Calculated properties

formula	space group	case	method	surface energy σ [J/m^2]
Co5Ni	P-62m	(21-30) surface	r2SCAN	2.5